[DFT-LDA] InGaAl2O6 (space group Cm), +1% uniaxial strain along [001]: lattice constant a = 11.25 Å, lattice constant b = 2.981 Å, lattice constant c = 6.239 Å, density = 5.505 g/cm³, mean distance to the nearest neighbour = 1.871 Å, shortest distance from Al to its first shell of neighbours = 1.738 Å
[DFT (PBE)] cupric sulfide (space group No. 131), at 5 GPa: change in volume = -6.002 %